DFT results

Formula & Space group & Case & Method & Remark & Result & measured \\
\hline
orthorhombic tin monoxide (SnO) & #64 & - & r2SCAN & - & hole mass (harmonic mean over directions) 0.737 m_e & - \\
Ba2SrTi3O9 & Cmmm & at 5 GPa & PBEsol & doubtful & hole mass (harmonic mean over directions) 1.117 m_e & - \\
rhombohedral ordered Mg$_{0.5}$Cd$_{0.5}$S & #160 & +2% biaxial strain in the (0001) plane, other dimensions held & PBEsol & - & hole mass (harmonic mean over directions) 0.450 m_e; energy relative to the unstrained cell 7.262 meV/atom; mean in-plane stress, positive in tension 2.559 GPa & - \\
orthorhombic InGa$_{2}$N$_{3}$ (indium gallium nitride) & #20 & - & PBEsol & - & hole mass (harmonic mean over directions) 0.249 m_e & - \\
monoclinic MgCd$_{3}$Zn$_{3}$O$_{7}$ (magnesium cadmium zinc oxide) & #8 & +1.6% uniaxial strain along [001] & revPBE+D3 & doubtful & hole mass (harmonic mean over directions) 0.378 m_e & - \\
FeOCl-type titanium nitride bromide & - & - & LDA+U & doubtful & hole mass (harmonic mean over directions) 0.376 m_e & - \\
trigonal WSSe & #156 & +2.4% biaxial strain in the (0001) plane & LDA & - & hole mass (harmonic mean over directions) 0.696 m_e & - \\
orthorhombic SnGeSSe & #26 & -2% biaxial strain in the (001) plane & optB88-vdW & - & hole mass (harmonic mean over directions) 0.352 m_e; energy relative to the unstrained cell 5.212 meV/atom; mean in-plane stress, positive in tension -1.682 GPa & - \\
monoclinic SnCSi$_{2}$O$_{8}$ & #5 & +1.5% biaxial strain in the (010) plane & PBE+D3(BJ) & doubtful & hole mass (harmonic mean over directions) 3.396 m_e & - \\
monoclinic SrAg$_{4}$CaO$_{4}$ (strontium silver calcium oxide) & #5 & - & r²SCAN+rVV10 & doubtful & hole mass (harmonic mean over directions) 1.915 m_e & - \\
tetragonal YScGa$_{2}$N$_{4}$ (yttrium scandium gallium nitride) & #82 & - & r2SCAN & - & hole mass (harmonic mean over directions) 1.919 m_e & - \\
Mg8S4Se3Te & P3m1 & +2.25% biaxial strain in the (0001) plane, other dimensions held & LDA & - & hole mass (harmonic mean over directions) 0.456 m_e & - \\
C & Fd-3m & -1.5% biaxial strain in the (001) plane & r2SCAN & - & hole mass (harmonic mean over directions) 0.316 m_e; energy relative to the unstrained cell 9.843 meV/atom; mean in-plane stress, positive in tension -19.15 GPa & unstrained C (diamond, Fd-3m): hole mass 0.75 m_e (298 K) \\
chalcopyrite ZnSiAs2 & I-42d & -1% biaxial strain in the (100) plane & PBE & - & hole mass (harmonic mean over directions) 0.156 m_e & - \\
NaLiTa2O4 & P-3m1 & - & PBE & - & hole mass (harmonic mean over directions) 0.683 m_e; shear modulus (Hill average) 103.8 GPa; Young's modulus (Hill average) 255.6 GPa; elastic constant C11 418.2 GPa; elastic constant C12 106.8 GPa & - \\
monoclinic AlGa$_{5}$N$_{6}$ (aluminum gallium nitride) & #8 & - & PBEsol & - & hole mass (harmonic mean over directions) 0.469 m_e & - \\